First-principles data

Formula & Symmetry & Functional & Formation enthalpy [eV atom⁻¹] \\
\hline
RbNaCa2I6 & R-3 & r2SCAN+rVV10 & -1.72 \\
MgInAlP$_2$Se & Pc & r2SCAN+rVV10 & -0.80 \\
Ag16Hg7RhSi8O32 & Cmm2 & r2SCAN meta-GGA & -1.22 \\
Na$_2$Y$_2$Hg$_3$ & I4/mmm & r2SCAN+rVV10 & -0.40 \\
K$_3$Sc$_4$Te$_8$ & R-3m & r2SCAN+rVV10 & -1.40 \\
Sr$_6$C & Pnma & r2SCAN+D3 & 0.12 \\
MgMoN$_2$ & P-6m2 & r2SCANh & -1.02 \\
Hf$_2$TiTa$_5$Au$_2$ & Pmma & DFT (PBEsol) & -0.20 \\